{"compound": "non-crystalline In–Ga–Zn oxide with [In]:[Ga]:[Zn] = 1:1:2", "system": "Zn atom (bonded to 4 O; 2.91 Å from the defect) at an O vacancy holding one H (charge -1; as H on metal; the missing O was bonded to 1 Ga and 2 Zn; nearest metals Zn at 1.6 Å, Zn at 1.9 Å, Ga at 2.0 Å, Zn at 2.9 Å and Ga at 3.3 Å)", "method": "LAK on r²SCAN geometries", "remark": "such values missed their lab check; a learned potential made the glass; it may ionize in a larger cell; metals trap two of the electrons, and in HSE06 such forms are almost never as stable as charge +1", "⁶⁷Zn quadrupole coupling constant (C_Q) [MHz]": -26.6}
{"compound": "InGaZnO4 in a low-density amorphous state at 4.75 g/cm³", "system": "Zn atom (bonded to 4 O; 3.30 Å from the defect) at an O vacancy holding one H (charge -1; as H on metal; the missing O was bonded to 2 In and 1 Ga; nearest metals Ga at 1.9 Å, In at 2.0 Å, In at 2.2 Å, Zn at 3.3 Å and Zn at 3.4 Å)", "method": "r2SCAN", "remark": "such values missed their lab check; a learned potential made the glass; the structure isn't a minimum in HSE06; metals trap two of the electrons, and in HSE06 such forms are almost never as stable as charge +1", "⁶⁷Zn quadrupole coupling constant (C_Q) [MHz]": 40.1, "ηQ": 0.82}